Computed values

When a hydrogen interstitial defect paired with the indium vacancy in CuAu-I ordered In0.5Ga0.5As (P-4m2, no. 115) (layer-by-layer In/Ga ordering on (001) in place of the nearly random real alloy, charge q = -1, Cs-symmetric) is calculated with PBEsol at r2SCAN's lattice, the H-As bond distance at the defect in the 64-site cell with one k-point is 1.552 angstrom.